Simulation summary

Se [P3_121], neutral monovacancy (VSe), 27-atom host supercell, chemical potentials taken from the elemental phases by DFT-r2SCAN (remark: doubtful: it includes the strain energy of another functional's geometry) → formation energy 1.19 eV
Nb2VCN2 [I4/mmm], neutral carbon-site vacancy (v_{C}), 30-atom host supercell, chemical potentials taken from the elemental phases by DFT-r2SCAN → formation energy 0.15 eV